{"compound": "thermal ALD of PtSi on Si-terminated PtSi(011) (axes b < a < c) from Pt(MeCp)(CH3)3, then SiCl4, then H2", "system": "doses: 10 Pa for 2 s then 100 Pa for 10 s then 100 Pa for 10 s, with 5 s purges", "method": "a mean-field microkinetic model on rev-vdW-DF2 (worse than guessing on published processes)", "remark": "this model missed its lab check; growth from the precursor alone may be false; the model has no sink for the precursor's carbon, so any that stays limits growth; saturation is unsure, as dense layers rebuild the surface; no growth of PtSi, with solid C favoured; that may be false, as this functional puts deposition too far uphill", "net number of Pt atoms deposited per unit area per cycle at 200 °C [atoms/nm²]": 0.00, "net number of Si atoms deposited per unit area per cycle at 200 °C [atoms/nm²]": 0.00, "net number of Pt atoms deposited per unit area per cycle at 300 °C [atoms/nm²]": 0.00, "net number of Si atoms deposited per unit area per cycle at 300 °C [atoms/nm²]": 0.00}